Computed values

BaMgZnGa2 (space group I-4m2); r2SCAN; ΔEf -0.38 eV atom⁻¹
MgY2MnB (space group P4/mmm); HSE06 (remark: doubtful: the average over energy may be far from the value at the Fermi level itself, and can even change the other way); average DOS within approximately ±0.4 eV of the Fermi level 0.307 states/eV per atom
Hf2GaN (space group No. 166), Zr_Hf center, 1 in every 14 substituted; PBEsol; average DOS within approximately ±0.4 eV of the Fermi level 0.340 states/eV per atom
MgLa3Al (space group No. 63); PBEsol; lowest optical-branch frequency at the BZ center (negative for an imaginary mode) 36.49 cm^-1
Mg5ZnGa6 (space group No. 71), (001) surface, 19.0 Å thick film; PBEsol; average DOS within approximately ±0.2 eV of the Fermi level 0.389 states/eV per atom
CaLa4Zn5 (space group No. 123), (101) surface, 10.8 Å thick film; BLYP (remark: doubtful); average DOS within approximately ±0.2 eV of the Fermi level 1.011 states/eV per atom
Zr2VN2 (space group No. 12), (001) surface, 11.0 Å thick film; MS-PBEl; vacuum work function 3.52 eV
TiCoGe (space group No. 157), Mg_Co center, 1 in every 9 substituted; PET-OMat-S (machine-learned potential); substitution energy E_sub 0.88 eV
LuGaB2O5N (space group P1), middle pair; HISS (remark: doubtful); computed widest gap in the density of states around EF 3.831 eV
La5Pd2Ga (space group No. 69), neutral Pd_i center, simulation box of 32 atoms; BEEF-vdW; average DOS within approximately ±0.4 eV of the Fermi level 1.122 states/eV per atom
La3Y2 (space group No. 166), (10-11) surface, 9.3 Å thick film; r2SCAN; surface energy σ 0.96 J m⁻²
Y2S3 (yttrium sulfide) (space group No. 62), (010) surface, 3.8 Å thick film; r2SCAN+D3(BJ); electron affinity 3.59 eV
Sc2N (space group No. 186), (11-20) surface, 4.8 Å thick film; PET-OMAD-S (machine-learned potential) (remark: doubtful: the cells may differ in a second way, such as a distortion that only some of them made, so their differences needn't come from the stated change); surface energy σ 1.67 J m⁻²
BaPb4TeS4 (space group No. 44); r2SCAN; direction-averaged hole mass mh (harmonic mean) 0.160 m_0
Zr3IrN (space group No. 63), neutral B_i center, relative to the pure elements, supercell of 30 atoms; PET-OMAD-S (machine-learned potential); E_form 0.13 eV
monoclinic lanthanum tantalate, Sc_Ta center, 1 in every 4 substituted; mBEEF; total spin moment per cell 2 Bohr magnetons; maximum local spin moment 0.617 Bohr magnetons
TaZn2 (space group No. 194), Ga_Zn center (6-fold site), 4.17% Ga-doped; PBEsol (remark: doubtful: the average over energy may be far from the value at the Fermi level itself, and can even change the other way); average DOS within approximately ±0.4 eV of the Fermi level 0.512 states/eV per atom
Co5Cu2 (space group No. 166); PBEsol; atomic volume 10.7 Å3/atom
Ca2YZn3 (space group No. 123), (110) surface, 7.6 Å thick film; r2SCAN+SOC; vacuum work function 3.30 eV
Bi3TeSe3 (space group No. 11); HSE06 (remark: doubtful: it includes the strain energy of another functional's geometry); ΔEf -0.24 eV atom⁻¹
LaPd9In2 (space group P4/mmm), Mg substituting for In, 1 in 4; PET-MAD-S 1.6 (machine-learned potential); substitution energy E_sub 0.07 eV
TaCo2In (space group Fm-3m), (110) surface, 6.4 Å film; PBEsol; average DOS within approximately ±0.2 eV of the Fermi level 0.790 states/eV per atom; maximum local spin moment 0.001 Bohr magnetons; spin polarization near the Fermi level -6.68 %
Co2Si (space group Pnma); PBEsol+DMFT; largest long-lived d-shell local moment in the paramagnetic state 0.264 Bohr magnetons; maximum instantaneous local moment of a d shell 1.397 Bohr magnetons
NaYTl2Cl6 (space group No. 148), (11-20) surface, 11.3 Å thick film; LAK (remark: doubtful: it includes the strain energy of another functional's geometry); surface energy σ 0.34 J m⁻²